Calculated properties

Crystal & Symmetry & System & Theory & Remark & Result \\
\hline
Hf$_3$Ir$_2$Au$_3$ & P-62m & - & r2SCAN & - & EFG tensor eigenvalue V$_{zz}$ for Ir 21.4 ×10²¹ V/m²; EFG asymmetry (Ir) 0.00 \\
Sr$_3$PdIrO$_6$ & C2/c & - & r2SCAN & - & EFG tensor eigenvalue V$_{zz}$ for Ir -25.3 ×10²¹ V/m²; EFG asymmetry (Ir) 0.78; modulus of the iridium nuclear quadrupole coupling e²Qq/h 500 MHz; highest Ir NQR frequency 274 MHz \\
weberite-type Ca$_2$Sb$_2$O$_7$ & - & point defect W$_{Sb}$, Wyckoff position 4b at (0, 0, 0.5), most favourable chemical potential limit for the defect & r²SCAN with HSE06 band edges & further charges may be stable & defect formation energy at mid-gap -0.44 eV \\
Cr3Fe2Si2 & R3m & - & r²SCAN with spin–orbit coupling & - & MCA constant -0.51 MJ/m³; magnetocrystalline energy -0.050 meV per magnetic atom \\
Cs$_3$PmBi$_2$Te$_6$ & C2/m & - & r²SCAN+rVV10 & 4f levels left out & theoretical band gap with SOC 1.32 eV; theoretical minimum vertical band gap in the presence of SOC 1.47 eV \\
La$_2$MnGe$_3$ & Pmm2 & - & r²SCAN with spin–orbit coupling & - & MCA constant 0.099 MJ/m³; magnetocrystalline energy 0.088 meV per magnetic atom \\
WC-type MoP & - & dilute point defect F$_{P}$ & r2SCAN & with a chemical potential of -1.42 eV for the replaced atom & solution energy E$_{sol}$ (elemental solute reference) -0.45 eV \\
CsAuP2S7 & C2/c & - & r²SCAN+rVV10 & - & EFG tensor eigenvalue V$_{zz}$ for Au 8.48 ×10²¹ V/m²; EFG asymmetry (Au) 0.39 \\
Ga2Te3 & Imm2 & - & r²SCAN+rVV10 & - & root-mean-square displacement of Ga along one axis at 298 K 0.122 Å; root-mean-square displacement of Te along one axis at 298 K 0.122 Å \\
Ti$_2$Co$_3$Zn & P4/mmm & - & r²SCAN with spin–orbit coupling & - & MCA constant -0.20 MJ/m³; magnetocrystalline energy -0.031 meV per magnetic atom \\
FeNi$_{14}$Ge & Amm2 & - & r²SCAN with spin–orbit coupling & - & orbital moment μ$_L$ of Fe for b-axis magnetisation 0.055 μB; m$_L$(Fe) with spins along the c direction 0.052 μB \\
Sc$_3$Ir$_2$Zn$_3$ & P-62m & - & r2SCAN & - & modulus of the iridium nuclear quadrupole coupling e²Qq/h 431 MHz; highest Ir NQR frequency 215 MHz \\
Li$_3$Zn$_2$Sn$_4$ & P6$_3$/mmc & - & HSE06 with spin–orbit coupling & - & intrinsic σ/τ along the a axis at room temperature 230 ×10¹⁸ per Ω m s; intrinsic σ/τ along the a axis at 600 K 230 ×10¹⁸ per Ω m s; intrinsic σ/τ along the a axis at 900 K 240 ×10¹⁸ per Ω m s; σ$_c$/τ (undoped, 300 K) 100 ×10¹⁸ per Ω m s; σ$_c$/τ (undoped, 600 K) 100 ×10¹⁸ per Ω m s; σ$_c$/τ (undoped, 900 K) 100 ×10¹⁸ per Ω m s \\
La2CuMnSe5 & Cmc21 & neutral Cu vacancy, Cu-rich & r2SCAN & - & formation energy of the unrelaxed defect 1.17 eV \\
SrF$_3$ & Cmcm & - & r2SCAN & - & EFG tensor eigenvalue V$_{zz}$ for Sr 4.87 ×10²¹ V/m²; EFG asymmetry (Sr) 0.51; modulus of the strontium nuclear quadrupole coupling e²Qq/h 36.0 MHz; highest Sr NQR frequency 5.86 MHz \\
Fe$_5$Ga$_2$Al & I4/mmm & - & r²SCAN with spin–orbit coupling & - & MCA constant 2.22 MJ/m³; magnetocrystalline energy 0.28 meV per magnetic atom; magnetocrystalline anisotropy field μ₀H_A 3.9 T; magnetic hardness parameter κ 1.18; theoretical limit of the magnetic energy product (BH)_max 398 kJ/m³ \\
La$_3$(BO$_3$)S$_3$ & P-1 & - & r²SCAN with spin–orbit coupling & - & 900 K thermoelectric power (TEP) without doping -595 uV/K \\
SrAgW$_2$O$_8$ & P-1 & - & r²SCAN shifted to the HSE06 gap & - & α$_{dir}$(589 nm) 39 per μm \\
BS$_2$F$_3$ & C2/c & - & r²SCAN+rVV10 shifted to the HSE06 gap & - & V$_d$ 11 \\
Sc$_{0.8}$Mg$_{0.2}$O$_{1.4}$ deposited on 4H-SiC & - & - & r2SCAN & a learned potential made the glass & gate dielectric density 3.576 g cm⁻³; ε$_∞$ of the gate dielectric 3.967 \\
AgAlGe$_2$O$_6$ & C2/c & point defect Si$_{Al}$, in equilibrium with the host's decomposition products & r²SCAN with HSE06 band edges & further charges may be stable & defect formation energy at mid-gap 0.83 eV \\
In$_{0.5}$Al$_{0.4375}$Ga$_{0.0625}$P/GaAs, strained to GaAs (001) & - & - & HSE06 with spin–orbit coupling & - & CBM of the second layer relative to the first layer -0.220 eV \\
Zr3Ru2IrGa3 & P-62m & 193Ir Mössbauer spectrum & r2SCAN & - & iridium quadrupole splitting Δ 5.45 mm/s; EFG tensor eigenvalue V$_{zz}$ for Ir 35.3 ×10²¹ V/m²; EFG asymmetry (Ir) 0.00 \\
YAlO3 perovskite & - & Mn on Y's site, in the growth that favours it most & r²SCAN with HSE06 band edges & - & ΔE$_f$(q = +4) with the Fermi energy at the VBM 0.12 eV; ΔE$_f$(q = +3) with the Fermi energy at the VBM -0.81 eV; ΔE$_f$(q = +2) with the Fermi energy at the VBM 0.34 eV; ΔE$_f$(q = 0) with the Fermi energy at the VBM 1.89 eV \\
Mg2SnO4 & P4122 & holes & r²SCAN with spin–orbit coupling & - & maximum power factor divided by relaxation time at 600 K 21 ×10¹⁰ W/(m K² s); maximum power factor divided by relaxation time at 900 K 23 ×10¹⁰ W/(m K² s) \\
MgMnRh4Al2 & P4/mmm & - & r²SCAN with spin–orbit coupling & - & MCA constant 0.32 MJ/m³; magnetocrystalline energy 0.22 meV per magnetic atom \\
YSc$_5$N$_6$ & C2/m & point defect Sc$_{Y}$, defect formation energy minimized over growth conditions & r²SCAN with HSE06 band edges & Its formation energy is below zero at every Fermi level, so either the crystal takes up this defect in bulk, or a competing phase that would limit it isn't listed & defect formation energy at mid-gap -0.34 eV \\
RbC$_8$ & Fddd & - & r²SCAN with spin–orbit coupling & The undoped crystal's own electrons and holes change the coefficient by 10 μV/K or more up to 10²¹ per cm³ at 300 K, up to 10²¹ at 600 K and up to 10²¹ at 900 K, and the second set's often at heavier doping and lower temperature too. Those values, of which some even have their sign reversed, hang on the overlap, and on giving electrons and holes the same relaxation time. r2SCAN can close a real gap. HSE06 gives these bands no gap & 300 K thermoelectric power (TEP) without doping -7 uV/K \\
BaRh & R-3m & - & r²SCAN with spin–orbit coupling & - & MCA constant 1.70 MJ/m³; magnetocrystalline energy 0.75 meV per magnetic atom \\
Ca$_6$GeO$_8$ & Fm-3m & p-type transport & HSE06 with spin–orbit coupling & - & thermoelectric power (TEP) at 600 K with doping of 1e+18 per cubic centimetre 831 uV/K; thermoelectric power (TEP) at 600 K with doping of 1e+19 per cubic centimetre 633 uV/K; thermoelectric power (TEP) at 600 K with doping of 1e+20 per cubic centimetre 434 uV/K; thermoelectric power (TEP) at 600 K with doping of 1e+21 per cubic centimetre 237 uV/K \\
La$_3$Si$_3$Cl$_2$ & C2/m & p-type transport & HSE06 with spin–orbit coupling & - & thermoelectric power (TEP) at 600 K with doping of 1e+18 per cubic centimetre -10 uV/K; thermoelectric power (TEP) at 600 K with doping of 1e+19 per cubic centimetre -10 uV/K; thermoelectric power (TEP) at 600 K with doping of 1e+20 per cubic centimetre -10 uV/K; thermoelectric power (TEP) at 600 K with doping of 1e+21 per cubic centimetre -19 uV/K \\
IrTe$_2$/1L SnS junction & - & - & r²SCAN+rVV10 & - & vacuum level shift on adding the 2D layer -0.499 eV \\